First-principles data

Crystal	Space group	Case	Method	Electronic density of states near the Fermi level (within about 0.4 eV) [states/eV per atom]
La3Co2	R-3	on the lattice of La3Ir2	PBEsol	1.090